Simulation summary

crystal	case	theory	remark	core-level Hf 4f7/2 binding-energy shift (relative to the substrate's own line) [eV]	initial-state part of the Hf 4f7/2 shift (relative to the substrate's own line) [eV]	final-state (screening) part of the Hf 4f7/2 shift (relative to the substrate's own line) [eV]
amine-functionalized monoclinic HfO$_{2}$(001) bearing 3.8 bridging NH$_{2}$ and 3.8 bridging OH groups per square nanometer	surface Hf atom (bonded to 5 O and N, and to O of the adsorbate; 1.2 Å below the adsorbate-free surface's top heavy atom; one of 2 alike) beside reacted HCOOH (split into CHO2 (on Hf) and H (on N)), adsorbate coverage of 0.95 per nm²	r2SCAN ΔSCF on r2SCAN+rVV10 geometries	its lab check passed, but had no case like this; the surface is metastable, as it has a lower form; other products may be lower; less sure for a transition metal in a compound	-0.02	-0.18	0.16